DFT results

compound & symmetry & system & method & remark & surface energy [J/m2] \\
\hline
wurtzite InN & - & (11$\bar{2}$0) facet, 9.0 Å thick & DFT (PBE) & - & 1.26 \\
Co$_3$Ir & P6$_3$/mmc & (0001) facet, 8.2 Å thick & r2SCAN+rVV10 & doubtful: it includes the strain energy of another functional's geometry & 2.46 \\